First-principles data

Formula  Symmetry  Case  Theory  Result  observed
TeO2  Pmc2_1, No. 26  -  HSE  ΔH_f -0.9 eV per atom  TeO2 (P41212): formation enthalpy -77.3 kcal/mol (298 K)
AcNiO3  Pm-3m, No. 221  temperature: 300  self-consistent phonons (a learned potential corrected by PBEsol, on DFT's structure as the potential relaxed it when warm)  minimum static SCPH frequency in the superlattice at room temperature with a PBEsol-corrected potential 59 cm-1; static frequency ω of the lowest-lying unit-cell-doubling phonon at room temperature by SCPH on a PBEsol-corrected potential 73 cm-1; static frequency ω of the lowest-lying q = 0 optical phonon at room temperature by SCPH on a PBEsol-corrected potential 145 cm-1; SCPH anharmonicity parameter σ at room temperature with a PBEsol-corrected interatomic potential 0.26; V_atom (300 K, SCPH, PBEsol-corrected machine-learned force field) 11.60 Å^3/atom; F_vib(300 K) from SCPH with a PBEsol-corrected MLIP 17.7 meV/atom  -
Cs3GdI6  R-3c, No. 167  -  GGA-PBE  largest local moment 6.91 Bohr magnetons; magnetisation μ_0M 0.14 T; energy change from FM to the most stable non-FM ordering 0.0 meV per magnetic atom  -
LaFe2Co3  P6/mmm, No. 191  -  GGA-PBE  mean atomic volume 15 Å^3/atom  -
LaLu3O6  P2_1/m, No. 11  -  r²SCAN  calculated band gap 3.0 eV  -
VReTcP  I-4, No. 82  -  GGA-PBE  ΔH_f -0.5 eV per atom  -
vacancy-ordered double perovskite Rb2TeBr6  -  -  GGA-PBE  mean atomic volume 38 Å^3/atom  -
K2Ti2O5  C2/c, No. 15  -  r²SCAN+U  mean atomic volume 14 Å^3/atom  -
SrLaTiMoO6  Pc, No. 7  -  r²SCAN  net magnetic moment μ 0.0 μB per atom  -
CsMgScTeSe2  Cmcm, No. 63  -  r²SCAN+rVV10  mean atomic volume 32 Å^3/atom  -
hexagonal LiSrPO4  P6_3, No. 173  -  r²SCAN  net magnetic moment μ 0.0 μB per atom  -
Zn(OH)F  P3m1, No. 156  compare: structure  PBEsol against the same structure  PBEsol total energy minus that of the lower structure in the attempt's report 40 meV/atom  -
SrY2S4  Cmcm, No. 63  -  r²SCAN  ΔH_f -2.4 eV per atom  -
Rb2Ag2GeS4  C2/c, No. 15  -  r²SCAN  net magnetic moment μ 0.0 μB per atom  -
Co4Si  P-3m1, No. 164  -  r²SCAN  mean atomic volume 12 Å^3/atom  -
TmNi2In3  Imm2, No. 44  -  r²SCAN  mean atomic volume 19 Å^3/atom  -
In2S  P-3m1  -  r²SCAN+rVV10  ΔH_f -0.4 eV per atom  -
C2HPN2  Cm, No. 8  -  r²SCAN+D4  calculated minimum vertical gap between the valence and conduction bands 4.32 eV  -
ZrV3P2  Pmn2_1, No. 31  nonmagnetic calculation  r²SCAN  density ρ 6.07 g/cc; cohesive energy (E_coh) 5.42 eV per atom; D(E_F) 0.67 per eV per atom  -
VO(PO4)  P-1  -  r²SCAN+rVV10  density ρ 3.42 g/cc; cohesive energy (E_coh) 5.70 eV per atom  -
AlOBr  Pca2_1, No. 29  -  GGA-PBE  ΔH_f -2.2 eV per atom  -
AcMnAsO  P4/nmm, No. 129  -  r²SCAN  mean atomic volume 21 Å^3/atom  -
B4CN3  P-43m  -  r²SCAN  density ρ 3.30 g/cc; formation energy with respect to competing phases 292 meV/atom; cohesive energy (E_coh) 6.61 eV per atom; D(E_F) 0.27 per eV per atom  -
ZnFe2Cr3O8  R-3m, No. 166  -  r²SCAN  largest local moment 3.47 Bohr magnetons; magnetisation μ_0M 0.00 T; magnitude of the spin polarization at the Fermi level 100 %; energy change from FM to the most stable non-FM ordering -107 meV per magnetic atom  -